Simulation summary

monoclinic HfO2 (P21/c), interstitial Ni, charge -1, spin 1/2, about C1 symmetry, nucleus: Ni with 3 O at 1.94 to 2.14 Å and 5 Hf at 2.56 to 2.71 Å, part of the defect and with the most spin by DFT-HSE06 (remark: transition-metal guests' couplings missed their lab check; this charge is never the stable one; much of the isotropic part may be the PAW potential's error; the orbital term is left out, and may be large) → isotropic component of the nickel-61 hyperfine tensor -97.2 MHz